formula & space group & case & method & average nearest-neighbor distance [Å] & film thickness t from the outermost nuclear positions [Å] & minimum atomic pair distance r_min [Å] \\
\hline
(101̄0) CMgTi₂ surface & P6₃/mmc, #194 & film thickness 13.3 Å & r²SCAN & 2.313 & 12.27 & 2.026 \\
(110) CuIn₃ surface & P2₁/m, #11 & film thickness 7.1 Å & r²SCAN & 2.719 & 5.956 & 2.651 \\
(110) N₅Ti₆ surface & C2/m, #12 & film thickness 8.5 Å & r²SCAN & 1.990 & 7.550 & 1.912 \\
(110) FeZn surface & P4/mmm, #123 & film thickness 10.7 Å & GGA-PBEsol & 2.482 & 9.069 & 2.393 \\